First-principles data

At the PBEsol level, Zn₄SiGe₃N₈ (space group #1) shows a direction-averaged optical dielectric constant of 5.789 and a zero-frequency electronic refractive index (directional average) of 2.406. According to PBEsol, MgZnSiO4 (space group Cmc21) has a direction-averaged optical dielectric constant of 3.838 and a zero-frequency electronic refractive index (directional average) of 1.959. As measured, unstrained BaZrO3 (Pm-3m) has an electronic permittivity of 4. At the LDA level, cubic BZO (space group #221) (+1% uniaxial deformation along [001]) shows a direction-averaged optical dielectric constant of 4.922, a zero-frequency electronic refractive index (directional average) of 2.219 and a ne − no of -0.004. At the r2SCAN level, Zn₂GaSbSO₅ (space group #1) (remark: doubtful) shows a direction-averaged optical dielectric constant of 5.184 and a zero-frequency electronic refractive index (directional average) of 2.277. At the LDA level, Li₃H₃P₂ (space group #6) shows a direction-averaged optical dielectric constant of 4.629 and a zero-frequency electronic refractive index (directional average) of 2.151. Experimentally, CuInSe2 (I-42d) has an electronic permittivity of 8.1. Experimentally, CuInSe2 (chalcopyrite, I-42d) has a refractive index of 2.7. According to PBEsol, copper indium diselenide (space group #121) has a direction-averaged optical dielectric constant of 7.928 and a zero-frequency electronic refractive index (directional average) of 2.816. At the PBEsol+D3(BJ) level, Zn₃BeS₄ (space group #215) shows a direction-averaged optical dielectric constant of 5.904, a zero-frequency electronic refractive index (directional average) of 2.430 and a ne − no of 0.000. At the LDA level, Zn5S4Te (space group I-4m2) (remark: doubtful) shows a direction-averaged optical dielectric constant of 6.891 and a zero-frequency electronic refractive index (directional average) of 2.625.